Calculated properties

InAl3As4 [P-43m], Ba on Al's site, an ordered alloy
functional: r2SCAN
remark: this charge state isn't settled
closest barium–arsenic distance, charge state +1: 2.92 Å
magnitude of the Ba displacement from its lattice site for defect charge +1: 1.01 Å